Calculated properties

With LAK on r²SCAN geometries, we obtain for a Ga atom (neighbours O at 1.93, 1.96, 2.04 and 2.08 Å; H at 1.57 Å; nearest metal Ga at 2.98 Å; 1.57 Å from the defect) at an O vacancy holding two H (charge +2; as one H on metal and a hydroxyl; the missing O was bonded to 3 Ga; nearest metals Ga at 1.8 Å, Ga at 2.3 Å, Ga at 2.7 Å, Ga at 3.0 Å and Ga at 3.0 Å) in non-crystalline In-Ga oxide of metal composition In:Ga = 1:2 (remark: such values missed their lab check; a learned potential made the glass) a gallium-71 quadrupolar coupling C_Q of -28.1 MHz and a quadrupole asymmetry parameter η of 0.44. Calculations on a Ga atom (bonded to 4 O; 2.27 Å from the defect) at interstitial H (charge -1; as H on metal; nearest metals Ga at 1.5 Å, Ga at 2.3 Å, Ga at 2.9 Å, Ga at 3.3 Å and In at 3.4 Å) in non-crystalline In-Ga oxide of metal composition In:Ga = 1:5 with LAK on r²SCAN geometries (remark: such values missed their lab check; a learned potential made the glass; usually not the lowest form at this charge) yield a gallium-71 quadrupolar coupling C_Q of -19.9 MHz. Calculations on a Ga atom (with a share of the trapped electrons; neighbours O at 1.90, 1.95 and 1.96 Å; nearest metal Ga at 2.57 Å; 1.74 Å from the defect) at an O vacancy holding one H (charge -1; as H on metal; the missing O was bonded to 3 Ga; nearest metals Ga at 1.6 Å, Ga at 1.7 Å, Ga at 2.2 Å, Ga at 3.2 Å and Ga at 3.3 Å) in non-crystalline Ga-Zn oxide of metal composition Ga:Zn = 5:1 with HSE06 on r²SCAN geometries (remark: such values missed their lab check; a learned potential made the glass; metals trap two of the electrons) yield a gallium-71 quadrupolar coupling C_Q of -21.2 MHz and a quadrupole asymmetry parameter η of 0.31. Calculations on a Ga atom (bonded to 4 O at 1.79 to 1.87 Å) in amorphous Ga2O3 (defect-free, quenched sample 5) with LAK on r²SCAN geometries (remark: such values missed their lab check; a learned potential made the glass; the sign means little, as η is near 1) yield a gallium-71 quadrupolar coupling C_Q of -15.4 MHz. Calculations on a Ga atom (with a share of the trapped electrons; neighbours O at 1.91, 1.91 and 1.94 Å; nearest metal Ga at 2.49 Å; 1.78 Å from the defect) at an O vacancy holding one H (charge -1; as H on metal; the missing O was bonded to 2 Ga and 1 Zn; nearest metals Ga at 1.2 Å, Ga at 1.8 Å, Zn at 2.1 Å, Ga at 3.4 Å and Ga at 3.7 Å) in non-crystalline Ga-Zn oxide of metal composition Ga:Zn = 1:1 with r2SCAN meta-GGA (remark: such values missed their lab check; a learned potential made the glass; metals trap two of the electrons) yield a gallium-71 quadrupolar coupling C_Q of -21.6 MHz and a quadrupole asymmetry parameter η of 0.49. Calculations on a Ga atom (bonded to 4 O; 3.64 Å from the defect) at an O vacancy with one H 2.8 Å away (charge -1; as H on metal; the missing O was bonded to 2 Ga and 1 Zn; the metals nearest to the vacant site are Ga at 1.5 Å, Ga at 1.5 Å, Zn at 2.6 Å, Ga at 3.5 Å and Zn at 3.5 Å) in non-crystalline Ga-Zn oxide of metal composition Ga:Zn = 2:1 with HSE06 on r²SCAN geometries (remark: such values missed their lab check; a learned potential made the glass; metals trap two of the electrons) yield a gallium-71 quadrupolar coupling C_Q of 13.1 MHz. Calculations on a Ga atom (bonded to 5 O; 3.64 Å from the defect) at an O vacancy holding one H (charge +1; as H on metal; the missing O was bonded to 2 Ga and 1 Zn; nearest metals Ga at 1.7 Å, Ga at 2.2 Å, Zn at 2.7 Å, Ga at 2.9 Å and Ga at 3.5 Å) in amorphous In-Ga-Zn oxide (In:Ga:Zn = 1:4:1) with HSE06 on r²SCAN geometries (remark: such values missed their lab check; a learned potential made the glass) yield a gallium-71 quadrupolar coupling C_Q of 18.5 MHz.